Computed values

InAl6P4Sb3 [Cm] was studied in PBEsol, where its incompressibility equals 67 GPa. Hg2Zn2Se3S [C2] was studied in Stillinger-Weber (force field), where its incompressibility equals 64 GPa. Fe4Co2Al3Si3 [Imm2] was studied in MACE-MPA-0 (machine-learned potential), where its incompressibility equals 254 GPa. MgLaSn [P63/mmc] was studied in PBEsol, where its incompressibility equals 55 GPa. Within PET-OMAD-S+D3(BJ) (machine-learned potential), KLiTlTaSe4 [I222] is found to have an incompressibility of 26 GPa. TiPdAu [I4mm] was studied in MACE-MPA-0 (machine-learned potential), where its incompressibility equals 159 GPa. Mg2CdIr9 [Imm2] was studied in PBEsol, where its incompressibility equals 277 GPa. Cu2AlGaTe4 [I-4] was studied in PBEsol, where its incompressibility equals 57 GPa. Within PBEsol, Hf4AuGeN2 [P-6m2] is found to have an incompressibility of 188 GPa. Within PBEsol, Zr2MnCo6Sn3 [Immm] is found to have an incompressibility of 176 GPa. BaSrCu2Zn2 [P-3m1] was studied in PBEsol, where its incompressibility equals 42 GPa. Within PBEsol, NaAlTe2 [R-3m] is found to have an incompressibility of 37 GPa.